Simulation summary

With PBEsol, we obtain for a neutral N-on-C antisite (N_C) in Nb2WCN2 (space group P3m1) (periodic cell with 24 atoms) an average outward movement of the atoms coordinating the defect site of 0.002 Å and a largest displacement of a host atom of 0.010 Å.

Calculations on a neutral Ge-on-Te antisite (site 3 of 4) in Sn4GeSeTe4 (space group Cm) (30-atom cell) with PBEsol yield an average outward movement of the atoms coordinating the defect site of -0.255 Å and a largest displacement of a host atom of 0.298 Å.

With r2SCAN, we obtain for a neutral Ge vacancy (site 1 of 2) in GeSi2C2Sn (space group P3m1) (48-atom cell) an average outward movement of the atoms coordinating the defect site of -0.432 Å and a largest displacement of a host atom of 0.462 Å.

Calculations on a neutral Mo-on-Cr antisite (Mo_Cr) in CrMoCN (space group Pmm2) (periodic cell with 32 atoms) with PBE yield an average outward movement of the atoms coordinating the defect site of 0.038 Å and a largest displacement of a host atom of 0.040 Å.

Calculations on a neutral Zn vacancy in CdZnAsCl (space group R3m) (28-atom cell) with PBEsol yield an average outward movement of the atoms coordinating the defect site of -0.319 Å and a largest displacement of a host atom of 0.320 Å.

With PBE, we obtain for a neutral Ti vacancy (V_Ti) in gamma-TiAl (periodic cell with 32 atoms) an average outward movement of the atoms coordinating the defect site of -0.021 Å and a largest displacement of a host atom of 0.047 Å.

With PBEsol, we obtain for a neutral N vacancy (V_N) (next to 1 Ga and 3 In) in In2GaAlN4 (space group P2_1) (periodic cell with 32 atoms) an average outward movement of the atoms coordinating the defect site of -0.100 Å and a largest displacement of a host atom of 0.195 Å.

With PBEsol, we obtain for a neutral Lu vacancy (V_Lu) in LaLuO3 (space group P-3m1) (periodic cell with 30 atoms) an average outward movement of the atoms coordinating the defect site of 0.211 Å and a largest displacement of a host atom of 0.398 Å.

With r2SCAN, we obtain for a neutral O vacancy (V_O) in antifluorite K2O (periodic cell with 48 atoms) an average outward movement of the atoms coordinating the defect site of 0.213 Å and a largest displacement of a host atom of 0.213 Å.

With PBE, we obtain for a neutral Ti vacancy in TiZrN2 (space group P4/mmm) (32-atom cell) an average outward movement of the atoms coordinating the defect site of 0.125 Å and a largest displacement of a host atom of 0.126 Å.

With PBE, we obtain for a neutral O vacancy (V_O) (site 5 of 8) in Be2Al3GaO8 (space group Pm) (periodic cell with 42 atoms) an average outward movement of the atoms coordinating the defect site of 0.045 Å and a largest displacement of a host atom of 0.240 Å.

With PBE, we obtain for a neutral Hg-on-Zn antisite (Hg_Zn) (site 1 of 3) in HgZnS2 (space group Cm) (periodic cell with 36 atoms) an average outward movement of the atoms coordinating the defect site of 0.178 Å and a largest displacement of a host atom of 0.201 Å.

With PBEsol, we obtain for a neutral Ga vacancy (V_Ga) in GaAl2Sb3 (space group P3m1) (periodic cell with 24 atoms) an average outward movement of the atoms coordinating the defect site of -0.299 Å and a largest displacement of a host atom of 0.395 Å.

With PBEsol, we obtain for a neutral Rh-on-Ru antisite (Rh_Ru) in RuRhAl2 (space group P4/mmm) (periodic cell with 32 atoms) an average outward movement of the atoms coordinating the defect site of 0.014 Å and a largest displacement of a host atom of 0.015 Å.

With PBE, we obtain for a neutral Ge-on-Si antisite (Ge_Si) in SiGe (space group Imm2) (32-atom simulation cell, -1.2% equibiaxial strain parallel to (110)) an average outward movement of the atoms coordinating the defect site of 0.043 Å and a largest displacement of a host atom of 0.044 Å.

With PBE, we obtain for a neutral Al-on-Pt antisite in PtCuAl3 (space group P3m1) (30-atom cell) an average outward movement of the atoms coordinating the defect site of 0.035 Å and a largest displacement of a host atom of 0.206 Å.